DFT results

compound & space group & theory & result \\
\hline
Ba$_{2}$Sr$_{3}$Al$_{9}$ & R$\bar{3}$m, #166 & DFT-r2SCAN & unscreened free-electron (Drude) plasma energy 2.93 eV; lowest bare plasma energy over all polarisations 1.60 eV; lowest volume plasmon energy E$_{p}$ 11.49 eV; solar absorptance α$_{s}$ (opaque) 43 %; light transmittance τ$_{v}$ of a 10 nm layer 20 %; energy width ΔE of the hyperbolic window 0.00 eV \\
KGaP2S7 & C2 & DFT-r2SCAN & b-axis electron effective mass 1.5 mₑ; m$_{e}$* along [101] 2.1 mₑ; electron mass 17° off the [10$\bar{1}$] direction 8.9 mₑ \\